the gas-phase protolysis RhCp(CO)2 + HCl → RhCl(CO)2 + CpH / PBE0-D3(BJ)//ωB97X-D3(BJ) (remark: the same calculation in ωB97M-V missed its lab check on transition metals' reaction enthalpies) / reaction enthalpy at 298 K 97.2 kJ/mol
the gas-phase reaction Si(NHMe)(OMe)3 → SiH(OMe)3 + HN=CH2 / ωB97M(2)//PBE0-D3(BJ) (remark: not checked against measurements) / reaction enthalpy at 298 K 179.9 kJ/mol